Simulation summary

| Formula | Space group | Case | Functional | Remark | Result |
|---|---|---|---|---|---|
| Fr3RbAu4 | Pmmm | - | PBEsol | - | CBM effective mass 0.18 m_0 |
| Ga4Al3P2As5 | Imm2 | - | LDA | doubtful: it includes the strain energy of another functional's geometry | ΔHf -0.42 eV/atom |
| orthorhombic GaTi5 | Cmmm | - | MACE-MPA-0 (machine-learned potential) | - | mean atomic volume 16.7 A^3/atom |
| Rh2MnIn | P4/mmm | spins 120° spiral | WC | - | largest atomic spin magnetic moment 3.759 Bohr magnetons; energy relative to the solution from a ferromagnetic initial guess 34.28 meV per Mn atom |
| In2O3 | C2/m | at 15 GPa | PBEsol | - | mh* (harmonic average over directions) 1.161 m_0 |
| rhombohedral GaCrCo2O6 | R3 | +1.6% biaxial strain in the (0001) plane, other dimensions held | PBEsol | - | calculated band gap Eg 0.28 eV |
| tetragonal Cu2BaP2 | P4/nmm | +3% biaxial strain in the (001) plane, other dimensions held | MS-B86bl | - | calculated band gap Eg 0.00 eV |
| orthorhombic Ge2TiSiO8 | Pmmm | - | rigid-ion Morse (force field) | - | VRH shear modulus G 147.7 GPa; E_VRH 375.7 GPa; ν (Hill average) 0.272; longitudinal sound velocity vl (polycrystalline) 9.571 km/s; polycrystalline transverse sound velocity 5.356 km/s; Debye temperature (elastic) 841.4 K |